compound; symmetry; method; remark; E_mix (ref. PbMgAsO₄F and PbMgAsO₄Cl, both C2/c) [meV per atom]
Pb₂Mg₂As₂O₈ClF; C2; LDA; doubtful: it includes the strain energy of another functional's geometry; 11.09